Simulation summary

Ti–N bond cleavage in Ti(OH)3-NHTi(OH)3 (a cluster model of the oxidized titanium nitride surface) by F⁻ in aqueous solution, 3 further explicit waters, etchant at 1 mol/L, a path on which the metal first binds the new group by ωB97M-V/C-PCM//B3LYP-D4 (remark: this method missed its lab check; the change with temperature is unreliable; the metal has fewer neighbors than in many solids, so may react far more easily than its film; the metal may hold too few waters; ωB97M-V's barriers on metals are below measured ones; forms with a further bridge, which can be much lower, were left out) => base-10 logarithm of the per-bond Eyring rate in s⁻¹ at 80 °C and an etchant concentration of 1 mol L⁻¹ 11.8
an isolated pair of neutral Mg and Sr atoms, lowest electronic state found, relative to the separate atoms by scalar-relativistic PBE0 (remark: not checked against measurements) => interaction energy ΔE_int at 1.1 Å 70.14 eV, interaction energy ΔE_int at 1.2 Å 50.10 eV, interaction energy ΔE_int at 1.3 Å 35.62 eV, interaction energy ΔE_int at 1.4 Å 25.53 eV, interaction energy ΔE_int at 1.5 Å 18.58 eV, interaction energy ΔE_int at 1.6 Å 13.79 eV
amorphous In-Ga-Zn oxide (In:Ga:Zn = 5:1:6), In atom (bonded to 6 O; to 5 O without the defect; 3.35 Å from the defect) at an O vacancy (charge +2; the missing O was bonded to 2 In and 1 Zn; nearest metals Zn at 2.1 Å, In at 2.4 Å, In at 2.4 Å, Zn at 3.0 Å and In at 3.3 Å) by r2SCAN (remark: not checked against measurements; a learned potential made the glass; includes a lasting rearrangement of the glass; without the cell's charged background, about 0.2 eV higher per unit of positive charge; with the core hole its sign may differ) => initial-state contribution to the In 1s binding energy shift from the average over In atoms in the defect-free film 0.20 eV, In 1s binding energy shift without final-state effects, relative to the same atom in the absence of the defect -0.14 eV
F-terminated m-HfO2(-111) (18.3 F nm⁻²), ligand transfer F* + AlCl(CH3)2 → Cl* + AlF(CH3)2, which hands Cl to a top Hf atom (originally bonded to 5 F and 3 O; already with 1 Cl in place of as many F), 1.31 nm² cell by ωB97M-V//r2SCAN+rVV10 (remark: not checked against measurements; the starting surface has a lower form; the surface is metastable, as it has a lower form) => ΔE_ads before reaction (negative if bound) -1.48 eV, energy of the adsorbed products relative to the separated reactants, before desorption -0.92 eV
Si(111), with one Cl on each top Si atom, after replacing 7.8 Cl per nm² by F, reaction Cl(surface) + HF(g) → F(surface) + HCl(g), 1.15 nm² cell by RPBE//r2SCAN+rVV10 (remark: r2SCAN+rVV10 missed its lab check on metals) => average reaction energy from zero to this coverage -0.27 eV, mean ΔE_rxn from 5.2 nm⁻² up to this coverage -0.21 eV
pristine Ru(0001), reaction MoOF4 → MoF4* + O*, 1.01 nm² cell, gas at 10 Pa by transition-state theory on optB88-vdW//r2SCAN+rVV10 (remark: r2SCAN+rVV10 missed its lab check on sticking probabilities; a lower path may exist; a structure isn't fully relaxed; an unconfirmed saddle; its electronic state is in doubt; the adsorbed molecule has a nearly broken bond; the product can fall back, so it assumes a further step that takes 1 s; with estimated vibrations) => log10 of the net turnover frequency in s⁻¹ at 150 °C, neglecting competing reactions -2.0, log10 of the net turnover frequency in s⁻¹ at 250 °C, neglecting competing reactions -1.5, log10 of the net turnover frequency in s⁻¹ at 350 °C, neglecting competing reactions -1.2, log10 of the net turnover frequency in s⁻¹ at 450 °C, neglecting competing reactions -1.8
clean Si(001)-(2×1) with one Sb atom in the nearest equivalent top-layer site not bonded to the reaction site, reaction GeH4(g) → GeH3* + H* (dissociative adsorption) at the two atoms of one dimer (bare Si and bare Si), 2.36 nm² cell by RPBE//r2SCAN+rVV10 (remark: not checked against measurements) => adsorption energy of the reactant before it reacts (negative values mean binding) 0.00 eV, overall reaction energy, from the separated reactants to the product -1.85 eV
low-density a-InGaZnO4 model with ρ = 5.24 g·cm⁻³, O atom (bonded to 1 In and 2 Zn; 3.76 Å from the defect) at interstitial H (charge -1; as H on metal; nearest metals In at 1.8 Å, In at 1.9 Å, Zn at 2.6 Å, Ga at 2.8 Å and In at 3.4 Å) by LAK on r2SCAN geometries (remark: such values missed their lab check; a learned potential made the glass; usually not the lowest form at this charge; includes a lasting rearrangement of the glass) => ¹⁷O QCC (C_Q) 2.07 MHz
amorphous In-Ga-Zn-O (In:Ga:Zn = 2:2:1), In atom (bonded to 5 O; 3.95 Å from the defect) at interstitial H (charge -1; as H on metal; nearest metals Zn at 1.8 Å, In at 1.8 Å, Ga at 2.5 Å, Ga at 3.1 Å and In at 3.2 Å) by LAK on r2SCAN geometries (remark: such values missed their lab check, which had only other elements; a learned potential made the glass; usually not the lowest form at this charge) => indium-115 quadrupolar coupling C_Q -237 MHz
TaCp(CO)2 adsorbed on Al-terminated Al3Ta(110) by rev-vdW-DF2 (remark: some starts fell apart, so it may be short-lived) => d(C–O) in the adsorbate 1.25 Å
amorphous-phase Hf2Si2O5N2, reaction Hf-O + H2O → Hf-OH + H-O of one molecule with one Hf-O bond, at one 2.11 Å bond picked as typical, with the attacked Hf bonded to 4 O and 2 N, and the leaving O to 1 Si and 2 Hf at angles of 97° and 100° to the bond by PBE0-D3(BJ) on r2SCAN+rVV10 geometries (remark: a learned potential made the glass) => calculated Eg (Γ point, unreacted cell without the molecule) 4.96 eV, calculated reactant-state energy gap of the cell at the Gamma point (molecule alongside) 5.16 eV
cristobalite-like GeSe2 (I-42d, tetragonal), C substituting for Ge (C_Ge) by DD-RSH-CAM => nearest-neighbor C-Se distance (charge state 0) 1.97 Å, magnitude of the C displacement from its lattice site for defect charge 0 0.03 Å, nearest-neighbor C-Se distance (charge state -2) 1.97 Å, magnitude of the C displacement from its lattice site for defect charge -2 0.03 Å
an extra Ru atom in amorphous Si2N2O, mean over cells' lowest sites by HSE06 on r2SCAN geometries (remark: not checked against measurements; a learned potential made the glass; the guest binds to a flaw of the glass in some cells; inside a band) => trap level Et − Ev (3+/2+) -0.49 eV
bcc Nb, complex formed by Zn at a substitutional site and the vacancy (Zn_Nb–v_Nb), in the lowest form on its migration path by r2SCAN (remark: the same calculation in PBEsol missed its lab check) => relaxation volume -11.9 Å³
(101) surface of α-cristobalite SiO2 bearing 2.4 trimethylsiloxy and 2.4 OH groups per square nanometer, O atom (in O4Ru; bonded to Ru; accepting an H bond from O; one of 2 alike) of reacted RuO4 (turned into CH3O4Ru (with CH3 from the slab, on Si)), coverage 0.61 per nm² by r2SCAN ΔSCF on r2SCAN+rVV10 geometries (remark: not checked against measurements; one of several forms of this termination; other products may be lower; less sure, as electrons probably drifted into a level that the hole pulls down) => O 1s core-level shift with respect to Ru-bound O in gaseous RuO4 -2.49 eV, final-state relaxation contribution to the O 1s chemical shift from oxygen bonded to ruthenium in the free RuO4 molecule -1.54 eV
the Sc vacancy on Si-terminated CrB-type ScSi(110), ideal cut, lowest-energy termination by RPBE (remark: not checked against measurements; its lowest form is 2 × Si vacancy plus Sc vacancy plus 2 × Si adatom; a lower form of the defect may exist; uses lower magnetic states in which it wasn't relaxed; this ideal face wouldn't be stable in equilibrium) => E_f^eff at 300 °C (relative to stoichiometric bulk) 1.14 eV